{"compound": "CSi₅N₈", "space_group": "No. 82", "method": "PET-OMat-S+D3(BJ) (machine-learned potential)", "volume per atom [Å3/atom]": 8.9}
{"compound": "Tl3SbCl6", "space_group": "Fm-3m", "system": "at 6 GPa", "method": "PBE", "volume per atom [Å3/atom]": 29.5}
{"compound": "W₂MoO₉", "space_group": "No. 65", "method": "LDA", "volume per atom [Å3/atom]": 14.7}
{"compound": "ScInN2", "space_group": "R-3m", "system": "+1% biaxial strain in the (0001) plane", "method": "MACE-MPA-0 (machine-learned potential)", "volume per atom [Å3/atom]": 12.5}
{"compound": "PbGe", "space_group": "F-43m", "method": "PET-OMat-S (machine-learned potential)", "volume per atom [Å3/atom]": 33.5}
{"compound": "RbW₂O₆", "space_group": "No. 227", "system": "ε_biax = +0.8% in the (001) plane", "method": "LDA", "volume per atom [Å3/atom]": 15.1}
{"compound": "LuAlHfO₅", "space_group": "No. 38", "system": "external pressure of 6 GPa", "method": "PBEsol", "volume per atom [Å3/atom]": 12.5}
{"compound": "TaSi5C6", "space_group": "P3m1", "method": "GFN1-xTB (tight binding)", "volume per atom [Å3/atom]": 11.7}